Simulation summary

Crystal & Space group & System & Functional & Result & measured \\
\hline
silver copper sulfide Ag$_{3}$CuS$_{2}$ & I4$_{1}$/a & +1.6% (001) biaxial strain, out-of-plane dimension fixed & DD-r2SCANH & calculated VBM–CBM gap 1.96 eV & unstrained Ag3CuS2 (jalpaite, I41/amd): optical gap 1.05 eV (optical reflectance) \\
W2Ni6SiGe3 & I4mm & - & DFT (PBEsol) & average volume per atom 12.3 Å^3/atom & - \\